Calculated properties

Calculations on ThCaK2O4 (space group P2/m) with r²SCAN yield a heat of formation of -2.9 eV per atom.
Calculations on Ga2ZnAu3 (space group Pmmn) with r²SCAN yield a mean Bader atomic volume of gold of 20.9 Å^3, a mean Bader atomic volume of zinc of 12.2 Å^3 and a mean Bader atomic volume of gallium of 13.3 Å^3.
Calculations on K2BaS2O8 (space group R-3m) with r²SCAN yield a mean net atomic charge of K from Bader analysis of 0.89 e, a mean net atomic charge of Ba from Bader analysis of 1.70 e, a mean net atomic charge of S from Bader analysis of 4.06 e and a mean net atomic charge of O from Bader analysis of -1.45 e.
With r²SCAN, we obtain for Nd2Fe2O3Se2 (space group I4/mmm) a mean Bader atomic volume of neodymium of 17.6 Å^3, a mean Bader atomic volume of iron of 10.6 Å^3, a mean Bader atomic volume of oxygen of 12.8 Å^3 and a mean Bader atomic volume of selenium of 28.2 Å^3.
Calculations on Lu3C2H (space group Immm) with r²SCAN yield a L* of 65, an a* value of 1, a b* value of 1 and a C* value in CIELAB color space of 1.
With r²SCAN+U+rVV10, we obtain for MnTl2LiCl6 (space group P-3m1) a NN Mn–Cl separation of 2.40 Å, a NN Li–Cl separation of 2.50 Å and a NN Tl–Cl separation of 3.39 Å.
Calculations on GaAg3Mg (space group P21/c) with r²SCAN yield a V/N of 17 Å³ per atom.
Calculations on Zn2Ba (space group C2/c) with r²SCAN yield an elastic tensor component C46 of 0.3 GPa.
With r²SCAN, we obtain for SnAlPt2Ba (space group P21/m) a plasma energy ħω_p of 3.90 eV, an RMS Fermi velocity of 4.64 ×10⁵ m/s, a resistivity–mean free path product (ρλ) of 16.0 ×10⁻¹⁶ Ω m², a lowest plasma frequency ω_p of 3.20 eV, a largest principal value of ω_p of 4.59 eV and a product of resistivity and electron mean free path along the most favourable axis of 11.4 ×10⁻¹⁶ Ω m².
Calculations on NpYLaO6 (space group P-31c) with r²SCAN+U yield a heat of formation of -3.5 eV per atom.
Calculations on C8H8Br2CdN2S2 (space group P-1) with r²SCAN+rVV10 shifted to the HSE06 gap yield a n(0) of 1.88, a high-frequency dielectric constant of 3.54, a n at 589 nm of 1.94, an optical birefringence (λ → ∞) of 0.305, a birefringence at 589 nm of 0.352 and an Abbe number (ν_d) of 21.
Calculations on Re4Hf9Si (space group P63/mmc) with r²SCAN yield an electronic DOS at the Fermi energy of 0.61 per eV per atom.
With r²SCAN, we obtain for HfRhCuGa (space group F-43m) a mean Bader atomic volume of hafnium of 12.8 Å^3, a mean Bader atomic volume of rhodium of 19.6 Å^3, a mean Bader atomic volume of copper of 13.7 Å^3 and a mean Bader atomic volume of gallium of 14.2 Å^3.
With r²SCAN, we obtain for Al2Au8Mg (space group P-1) an electronic DOS at the Fermi energy of 0.21 per eV per atom.
Calculations on Pt5La7 (space group C2/m) with r²SCAN yield a reflectivity (450 nm) of 29 %, a reflectivity (550 nm) of 55 %, a reflectivity (633 nm) of 59 % and a reflectivity (650 nm) of 60 %.
With r²SCAN shifted to the HSE06 gap, we obtain for Ca2TeO5 (space group C2/c) an absorption threshold for vertical transitions at α = 1 μm⁻¹ of 4.99 eV, a computed absorption edge offset above E_g of 0.75 eV, an absorption threshold for vertical transitions at α = 10 μm⁻¹ of 5.56 eV, an α_dir(589 nm) of 0.00 per μm and a maximum theoretical PV efficiency for a 0.5-micrometer-thick absorber (direct absorption only) of 0.0 %.
Calculations on Ru2NbTa6 (space group C2/m) with r²SCAN yield a magnitude of C_Q(Ru) of 74.2 MHz and a frequency of the uppermost Ru NQR line of 22.3 MHz.
With r²SCAN, we obtain for RuHfCa2O6 (space group P21/c) a mean Bader atomic volume of calcium of 11.5 Å^3, a mean Bader atomic volume of hafnium of 9.8 Å^3, a mean Bader atomic volume of ruthenium of 10.6 Å^3 and a mean Bader atomic volume of oxygen of 12.8 Å^3.
Calculations on YCoIn2 (space group Cmcm) with r²SCAN yield an electronic DOS at the Fermi energy of 0.62 per eV per atom.
With r²SCAN+rVV10, we obtain for C13H11N3O7 (space group P21) an effective electron mass in the b direction of 4.9 m_e and an electron effective mass along the a axis of 20 m_e.
With r²SCAN, we obtain for strontium digallide (space group P6/mmm) a G of 36.8 GPa, an elastic modulus (E) of 87.8 GPa, a Poisson's ratio ν of 0.19, a ρ of 4.90 g/cm^3, a bulk modulus of 46.5 GPa and a universal anisotropy index (5G_V/G_R + K_V/K_R − 6) of 0.31.
Calculations on Rb3LaAc2S6 (space group C2/m) with r²SCAN+rVV10 yield a V/N of 32 Å³ per atom.
Calculations on Pt2CuGa (space group P4/mmm) with r²SCAN yield a heat of formation of -0.5 eV per atom.
With HSE, we obtain for TlBiF4 (space group P21/m) a computed minimum vertical gap between the valence and conduction bands of 4.98 eV, a computed band gap in the presence of spin-orbit coupling of 4.27 eV and a computed lowest direct bandgap including spin-orbit interaction of 4.76 eV.